First-principles data

Within r2SCAN meta-GGA, a Ga atom (bonded to 4 O; 3.12 Å from the defect) at interstitial H (charge -1; as H on metal; nearest metals Ga at 1.6 Å, Ga at 2.1 Å, In at 2.9 Å, Ga at 3.0 Å and Ga at 3.0 Å) in a-In-Ga-O (cation ratio In:Ga = 1:5) (remark: such values missed their lab check; a learned potential made the glass; usually not the lowest form at this charge) is found to have a quadrupole coupling C_Q of ⁷¹Ga of 14.3 MHz and a field-gradient asymmetry η of 0.37.

A Ga atom (bonded to 4 O at 1.81 to 1.92 Å) (the lower in coupling of 2 such) in a-In-Ga-O (cation ratio In:Ga = 1:2) (defect-free quenched configuration #6) was studied in HSE06 on r2SCAN geometries (remark: such values missed their lab check; a learned potential made the glass), where its quadrupole coupling C_Q of ⁷¹Ga equals 20.5 MHz.

A Ga atom (bonded to 4 O at 1.80 to 1.86 Å) in a-Ga-Zn-O (cation ratio Ga:Zn = 1:2) (defect-free quenched configuration #7) was studied in HSE06 on r2SCAN geometries (remark: such values missed their lab check; a learned potential made the glass), where its quadrupole coupling C_Q of ⁷¹Ga equals 14.6 MHz.

A Ga atom (bonded to 5 O; to 4 O without the defect; 3.77 Å from the defect) at interstitial H (charge -1; as H on metal; nearest metals Ga at 1.6 Å, Ga at 1.8 Å, Zn at 2.8 Å, Ga at 3.1 Å and In at 3.2 Å) in a-In–Ga–Zn–O with cation ratio In:Ga:Zn = 1:4:1 was studied in r2SCAN meta-GGA (remark: such values missed their lab check; a learned potential made the glass; usually not the lowest form at this charge), where its quadrupole coupling C_Q of ⁷¹Ga equals -11.4 MHz and its field-gradient asymmetry η equals 0.67.

A Ga atom (bonded to 4 O; 3.51 Å from the defect) at an O vacancy (charge 0; the missing O was bonded to 2 Ga and 1 Zn; nearest metals Zn at 1.3 Å, Ga at 1.6 Å, Ga at 2.8 Å, Ga at 3.2 Å and Ga at 3.5 Å) in amorphous Ga-Zn oxide (Ga:Zn = 2:1) was studied in LAK on r2SCAN geometries (remark: such values missed their lab check; a learned potential made the glass; includes a lasting rearrangement of the glass), where its quadrupole coupling C_Q of ⁷¹Ga equals 28.6 MHz.

Within r2SCAN meta-GGA, a Ga atom (bonded to 4 O at 1.83 to 1.96 Å) in amorphous In-Ga-Zn oxide (In:Ga:Zn = 1:2:1) (defect-free, quenched sample 8) (remark: such values missed their lab check; a learned potential made the glass) is found to have a quadrupole coupling C_Q of ⁷¹Ga of -15.3 MHz and a field-gradient asymmetry η of 0.23.

A Ga atom (bonded to 5 O at 1.87 to 2.32 Å) in amorphous Ga-Zn oxide (Ga:Zn = 1:1) (defect-free, quenched sample 5) was studied in HSE06 on r2SCAN geometries (remark: such values missed their lab check; a learned potential made the glass), where its quadrupole coupling C_Q of ⁷¹Ga equals 13.1 MHz.

A Ga atom (bonded to 4 O at 1.81 to 1.87 Å) in a-In–Ga–Zn–O with cation ratio In:Ga:Zn = 1:1:4 (defect-free quenched configuration #6) was studied in r2SCAN meta-GGA (remark: such values missed their lab check; a learned potential made the glass), where its quadrupole coupling C_Q of ⁷¹Ga equals 11.5 MHz and its field-gradient asymmetry η equals 0.60.